DFT results

crystal & system & method & result \\
\hline
the second transition state in the aqueous cleavage of the Ti-N bond of Ti(NH2)3-NHTi(NH2)3 (a cluster model of a nitrogen-rich nitride of Ti) by HF2⁻ & 3 further explicit waters, etchant at 1 mol/L, a path on which the metal first binds the new group; at this point: Ti-N breaks & ωB97M-V/SMD//B3LYP-D4 & Ti-N Wiberg bond order (bond to the leaving group) 0.04; intrinsic atomic orbital charge on the central Ti 1.32 e; intrinsic atomic orbital charge on the leaving N -0.94 e \\
transition state in the aqueous cleavage of the Ti-N bond of Ti(OH)3-NHTi(OH)3 (a cluster model of the oxidised surface of a nitride of Ti) by acid hydrolysis with H3O⁺ & 3 further explicit waters, etchant at 1 mol/L, hydrolysis; at this point: Ti-N breaks & ωB97M-V/SMD//B3LYP-D4 & Ti-N Wiberg bond order (bond to the leaving group) 0.04; intrinsic atomic orbital charge on the central Ti 1.41 e; intrinsic atomic orbital charge on the leaving N -0.88 e \\
first transition state in the aqueous cleavage of the Ti-N bond of Ti(OH)3-NH2 (a cluster model of the oxidised surface of a nitride of Ti) by H2O2 (keeping its O-O bond) & 3 further explicit waters, etchant at 1 mol/L, a path on which the metal first binds the new group; at this point: Ti-O forms & ωB97M-V/SMD//B3LYP-D4 & Ti-N Wiberg bond order (bond to the leaving group) 0.35; intrinsic atomic orbital charge on the central Ti 1.39 e; intrinsic atomic orbital charge on the leaving N -0.79 e; Ti-O Wiberg bond order (forming bond) 0.04 \\
first intermediate in the aqueous cleavage of the Ti-N bond of Ti(NH2)3-NHTi(NH2)3 (a cluster model of a nitrogen-rich nitride of Ti) by H2O2 (keeping its O-O bond) & 3 further explicit waters, etchant at 1 mol/L, a path on which the metal first binds the new group; at this point: with the bond whole and a new group other than water on the metal & ωB97M-V/SMD//B3LYP-D4 & Ti-N Wiberg bond order (bond to the leaving group) 0.43; intrinsic atomic orbital charge on the central Ti 1.28 e; intrinsic atomic orbital charge on the leaving N -0.92 e \\
aqueous Ti(NH2)3-NHTi(NH2)3 & before any attack on the bond shown by the dash, its lowest tautomer has a proton moved & ωB97M-V/SMD//B3LYP-D4 & Ti-N Wiberg bond order (bond to the leaving group) 1.61; intrinsic atomic orbital charge on the central Ti 1.23 e; intrinsic atomic orbital charge on the leaving N -0.86 e; HOMO energy -8.664 eV; LUMO energy (may be a diffuse state) 0.564 eV \\
intermediate in the aqueous cleavage of the Ti-N bond of Ti(OH)3-NHTi(OH)3 (a cluster model of the oxidised surface of a nitride of Ti) by H3PO4 & 3 further explicit waters, etchant at 1 mol/L, a path on which the metal first binds the new group; at this point: with the bond whole and a new group other than water on the metal & ωB97M-V/SMD//B3LYP-D4 & Ti-N Wiberg bond order (bond to the leaving group) 0.47; intrinsic atomic orbital charge on the central Ti 1.42 e; intrinsic atomic orbital charge on the leaving N -0.92 e \\
first transition state in the aqueous cleavage of the Ti-N bond of Ti(OOH)(OH)2-NHTi(OH)3 (a cluster model of titanium nitride in peroxide) by HCl & 3 further explicit waters, etchant at 1 mol/L, its parts already together, a path on which the metal first binds the new group; at this point: Ti-Cl forms & ωB97M-V/SMD//B3LYP-D4 & Ti-N Wiberg bond order (bond to the leaving group) 0.51; intrinsic atomic orbital charge on the central Ti 1.38 e; intrinsic atomic orbital charge on the leaving N -0.95 e; Ti-Cl Wiberg bond order (forming bond) 0.12 \\
intermediate in the aqueous cleavage of the Ti-N bond of Ti(OH)3-NHTi(OH)3 (a cluster model of the oxidised surface of a nitride of Ti) by HBr & 3 further explicit waters, etchant at 1 mol/L, its parts already together, a path on which the metal first binds the new group; at this point: with the bond whole and a new group other than water on the metal & ωB97M-V/SMD//B3LYP-D4 & Ti-N Wiberg bond order (bond to the leaving group) 0.44; intrinsic atomic orbital charge on the central Ti 1.30 e; intrinsic atomic orbital charge on the leaving N -0.93 e; Ti-Br Wiberg bond order (new bond) 0.59 \\
first transition state in the aqueous cleavage of the Ti-N bond of Ti(NH2)3-NHTi(NH2)3 (a cluster model of a nitrogen-rich nitride of Ti) by HF & 3 further explicit waters, etchant at 1 mol/L, a path on which the metal first binds the new group; at this point: Ti-F forms & ωB97M-V/SMD//B3LYP-D4 & Ti-N Wiberg bond order (bond to the leaving group) 0.47; intrinsic atomic orbital charge on the central Ti 1.29 e; intrinsic atomic orbital charge on the leaving N -0.94 e; Ti-F Wiberg bond order (forming bond) 0.04 \\
second transition state in the aqueous cleavage of the Ti-N bond of Ti(OH)3-NHTi(OH)3 (a cluster model of the oxidised surface of a nitride of Ti) by two HF & 3 further explicit waters, etchant at 1 mol/L, its parts already together, a path on which the metal first binds the new group; at this point: Ti-F forms & ωB97M-V/SMD//B3LYP-D4 & Ti-N Wiberg bond order (bond to the leaving group) 0.49; intrinsic atomic orbital charge on the central Ti 1.43 e; intrinsic atomic orbital charge on the leaving N -0.93 e; Ti-F Wiberg bond order (forming bond) 0.06 \\
the intermediate in the aqueous cleavage of the Ti-N bond of TiF3-NH2 (a cluster model of the oxidised surface of a nitride of Ti) by F⁻ & 3 further explicit waters, etchant at 1 mol/L, a path on which the metal first binds the new group; at this point: with the bond whole and a new group other than water on the metal & ωB97M-V/SMD//B3LYP-D4 & Ti-N Wiberg bond order (bond to the leaving group) 0.28; intrinsic atomic orbital charge on the central Ti 1.59 e; intrinsic atomic orbital charge on the leaving N -0.80 e; Ti-O Wiberg bond order (new bond) 1.01 \\
first intermediate in the aqueous cleavage of the Ti-N bond of Ti(OH)3-NHTi(OH)3 (a cluster model of the oxidised surface of a nitride of Ti) by two HF & 3 further explicit waters, etchant at 1 mol/L, its parts already together, a path on which the metal first binds the new group; at this point: with the bond whole and a new group other than water on the metal & ωB97M-V/SMD//B3LYP-D4 & Ti-N Wiberg bond order (bond to the leaving group) 0.48; intrinsic atomic orbital charge on the central Ti 1.45 e; intrinsic atomic orbital charge on the leaving N -0.93 e; Ti-F Wiberg bond order (new bond) 0.59 \\
the first intermediate in the aqueous cleavage of the Ti-N bond of Ti(NH2)3-NHTi(NH2)3 (a cluster model of a nitrogen-rich nitride of Ti) by HF with H3O⁺ & 3 further explicit waters, etchant at 1 mol/L, its parts already together, a path on which the metal first binds the new group; at this point: with the bond whole and a new group other than water on the metal & ωB97M-V/SMD//B3LYP-D4 & Ti-N Wiberg bond order (bond to the leaving group) 0.51; intrinsic atomic orbital charge on the central Ti 1.41 e; intrinsic atomic orbital charge on the leaving N -0.92 e \\
the first transition state in the aqueous cleavage of the Ti-N bond of Ti(OH)3-NHTi(OH)3 (a cluster model of the oxidised surface of a nitride of Ti) by H2SO4 & 3 further explicit waters, etchant at 1 mol/L, its parts already together, a path on which the metal first binds the new group; at this point: Ti-O forms & ωB97M-V/SMD//B3LYP-D4 & Ti-N Wiberg bond order (bond to the leaving group) 0.49; intrinsic atomic orbital charge on the central Ti 1.48 e; intrinsic atomic orbital charge on the leaving N -0.91 e; Ti-O Wiberg bond order (forming bond) 0.11 \\